LiF(100) slab, reaction Li* + F* + HCOOH(g) → Li vacancy + Li(HCOO)(g) + HF(g) at a top Li atom (originally bonded to 5 F), cell area 1.18 nm²
functional: RPBE//r²SCAN+rVV10
remark: r2SCAN+rVV10 missed its lab check on which materials etch
overall reaction energy, normalised to the number of atoms removed: 2.89 eV

N(CH3)2 adsorbed on Si-terminated tetragonal WSi2(112)
functional: optB88-vdW//rev-vdW-DF2
remark: the same calculation in rev-vdW-DF2 missed its lab check
reaction energy to form it from the gases CH₄, NH₃ and H₂: 0.48 eV

calcium fluoride (space group #225), Si_Ca center
functional: r²SCAN with HSE06 band edges
remark: the host's gap may be too narrow
E(2+/0) - E_VBM: 6.08 eV
E_CBM - E(2+/0): 3.36 eV
E(0/-) - E_VBM: 7.80 eV
E_CBM - E(0/-): 1.65 eV

hydrolytic cleavage of the germanium–oxygen bond of the GeO₂ model compound GeCl(OH)₂-OGeH₃ by H2O in an aqueous medium, pure water, 3 explicit water molecules added, via the associative pathway
functional: LC-ωPBE-D3(BJ)/SMD//B3LYP-D4
remark: this method missed its lab check
Gibbs free energy of the reactant complex relative to the separated reactants at 25 °C: 14.4 kJ mol⁻¹
free energy of the Ge–O bond-forming transition state TS1 relative to the isolated reactants at 25 °C: 27.9 kJ mol⁻¹
Gibbs free energy at 25 °C of adduct intermediate Int1 referenced to the infinitely separated reactants: 13.7 kJ mol⁻¹
free energy of intermediate 2 (an adduct) with respect to the isolated reactants at 25 °C: 27.5 kJ mol⁻¹
relative free energy ΔG of the adduct INT3 at 25 °C with the separated reactants as reference: 15.5 kJ mol⁻¹
free energy of the Ge–O bond-breaking transition state TS4 relative to the isolated reactants at 25 °C: 32.3 kJ mol⁻¹